DFT results

crystal & space group & system & functional & remark & result \\
\hline
amorphous Ta2O5 with 4.7 OH per nm² & - & reaction O-H* + Mo(PhEt)2 → O-Mo(PhEt)(PhEt·H)* (Mo(PhEt)2 = bis(ethylbenzene)molybdenum), 1.27 nm² cell, gas at 10 Pa & transition-state theory on rev-vdW-DF2//r2SCAN+rVV10 & this method missed its lab check on sticking probabilities; a lower path may exist; crowded by its periodic images; one patch of a glass that a learned potential made; the path runs on past a lower product; the product can fall back, so it assumes a further step that takes 1 s; the slab has a lower form & log10 of the net rate per site in s⁻¹, ignoring competing reactions (150 °C) -8.9; log10 of the net rate per site in s⁻¹, ignoring competing reactions (250 °C) -10.1; log10 of the net rate per site in s⁻¹, ignoring competing reactions (350 °C) -10.9; log10 of the net rate per site in s⁻¹, ignoring competing reactions (450 °C) -11.5 \\
wz-ZnO with Mg on 25% of all cation sites, ordered into alternate cation layers along c & - & no applied stress, Zn₃₆Mg₁₂O₄₈ supercell, polarization reversed uniformly by way of the layered hexagonal phase & DFT-LDA & not checked against measurements & switching barrier 72.3 meV per formula unit; energy of the reversed state relative to the start, with the dopants left in place 0.1 meV per formula unit \\
Mg_Al–V_N pair at the 180° (101̄0) DW in wurtzite-phase AlN & - & {10-10} inversion domain boundary, IDB* structure, charge state q = +2, defect at (0.333, 0.667, 0) and (0.333, 0.667, -0.5) in fractions of the nonpolar parent cell, defect coverage one per 93 Å² & r2SCAN+rVV10 & - & shortest bond of Mg (at its best place at the wall) 1.99 Å; Bader charge of Mg (at its best place at the wall) 1.70 e; shortest bond of Mg (in its preferred domain) 2.01 Å; Bader charge of Mg (in its preferred domain) 1.70 e \\
[Ga(C₃H₂O₄)(OH)(H₂O)₃] in aqueous solution & - & octahedral, singlet, ligand bound by 2 carboxyl O; ligand, in any protonation state: malonate & B3LYP-D4/C-PCM with no outer waters & - & bond length from Ga to the ligand's carboxyl O 1.950 Å; bond length from Ga to hydroxide 1.859 Å; shortest bond length from Ga to water 2.099 Å; longest bond length from Ga to water 2.115 Å \\
Si(100)-(2×1), with one H on each dimer atom & - & etch step (*Ge)2(*SiH)SiH + H2O2(g) → (*Ge)2SiH(OH) + *SiH(OH) (H2O2 breaking the Si-Si dimer bond; Ge in place of two of the site's Si neighbours), 1.18 nm² cell & HSE06-D3(BJ)//r2SCAN+rVV10 & r2SCAN+rVV10 missed its lab check on barriers; a higher saddle may lie on the way; a lower path may exist; its electronic state is in doubt; other bonds change too; the etchant has already bound at the start; the saddle may be that of another motion & activation barrier (from an intermediate) 1.96 eV; transition-state energy (relative to the separated reactants) 1.07 eV \\
the reaction TiNBr2* → TiNBr* + Br* on N/Ti-terminated TiN(100) & - & - & RPBE//rev-vdW-DF2 & the saddle has no imaginary mode on a rigid slab & activation barrier from the adsorbed reactant 1.29 eV \\
InGaZnO₄ quenched into the amorphous state at 270 K ps⁻¹ & - & Zn atom (neighbours O at 1.92, 1.95, 2.07 and 2.13 Å; nearest metal Zn at 2.71 Å), defect-free, melt-quenched sample 3 & HSE06 ΔSCF on r2SCAN geometries & not checked against measurements; a learned potential made the glass & core-level Zn 2p binding-energy shift (relative to its element's mean in the defect-free film) 0.25 eV \\
amorphous TiO₂ surface bearing 4.1 OH groups per nm² & - & reaction O-H* + MoCl5 → O-MoCl4* + HCl at a full inhibitor layer of bis(dimethylamino)dimethylsilane (bound by SiMe2(NMe2)2 + H* → SiC4H12N* + C2H7N; 2.0 per nm²), 1.46 nm² supercell & r2SCAN+rVV10 & one patch of a glass that a learned potential made & Bader charge of the reacting O atom at the transition state -1.11 e; Bader charge of the reacting H atom at the transition state 0.50 e; Bader charge of the reacting Mo atom at the transition state 2.10 e; Bader charge of the reacting Cl atom at the transition state -0.54 e \\
titanium-doped Hf₀.₅Zr₀.₅O₂ in the polar Pca2_1 phase, Ti on 18.8% of cation sites & - & no applied stress, Hf₁₃Zr₁₃Ti₆O₆₄ quasirandom supercell (one configuration), homogeneous reversal via polar-spacer layer interchange & DFT (PBEsol) & the same calculation in r2SCAN+rVV10 missed its lab check; real films switch at far lower fields & intrinsic coercive field from the path's steepest slope (forward) 7.3 MV/cm; intrinsic coercive field from the path's steepest slope (backward) 10.9 MV/cm \\
Br* on Si-terminated C54-TiSi₂(111) (Si precoverage 17.6 nm⁻²) & - & surface cell area 1.36 nm² & r2SCAN+rVV10//rev-vdW-DF2 & the same calculation in rev-vdW-DF2 missed its lab check on clean surfaces; the surface itself rearranges; the layer rearranges into a lower form than its reference; the layer has a lower arrangement that the search missed; the search may have missed a lower arrangement of the layer & adsorption energy (negative if bound) -3.45 eV; change in adsorption energy from the clean surface (positive if weaker) -0.55 eV \\
interstitial Ba atom in amorphous hydrogenated silicon nitride, a-SiN:H, containing 20 at.% H & - & charge state 0, averaged over cells & r2SCAN meta-GGA & the glass is a bond-switching model & Bader charge of Ba (at the start of migration) 1.56 e; net spin moment (at the start of migration) 0 μB; distance from Ba to its nearest atom (at the start of migration) 2.52 Å; strain energy of the glass (at the start of migration) 4.91 eV \\
monoclinic ZrO2 & P21/c & C on Zr's site, neutral, C relaxed off the site, like an interstitial beside a vacancy & DFT (PBEsol) & - & distance from C to Zr (the nearest Zr among the neighbors of C and of its starting site) 2.59 Å; stretching force constant between C and Zr (the nearest Zr among the neighbors of C and of its starting site) 7.5 eV/Å²; distance from C to O (the 5th nearest O among the neighbors of C and of its starting site) 3.12 Å; stretching force constant between C and O (the 5th nearest O among the neighbors of C and of its starting site) -0.9 eV/Å²; distance from C to O (the 6th nearest O among the neighbors of C and of its starting site) 3.26 Å; stretching force constant between C and O (the 6th nearest O among the neighbors of C and of its starting site) -0.9 eV/Å² \\